When an O atom (bonded to 3 Ga at 1.84 to 2.01 Å) in amorphous In-Ga-Zn oxide (In:Ga:Zn = 1:4:1) (defect-free, quenched sample 3) is calculated with r²SCAN (remark: such values missed their lab check; a learned potential made the glass; the sign means little, as η is near 1), the ¹⁷O NMR quadrupolar coupling parameter C_Q is -3.34 MHz and the electric field gradient asymmetry parameter is 0.95.